formula, system, method, remark, Si-H bond distance [angstrom], Si-I bond distance [angstrom], adsorbate–surface Si–Si bond length [angstrom], vertical offset Δz from the highest non-H atom of the pre-adsorption surface [angstrom]
"bare Si(100), with buckled dimers (p(2×2))", "Si atom (in H2ISi; bonded to 2 H and I, and to Si of the surface) of reacted SiH2I2 (split into H2ISi (on Si) and I (on Si)), coverage 0.85 per nm²", r2SCAN+rVV10, other products may be lower, 1.48, 2.56, 2.34, 1.7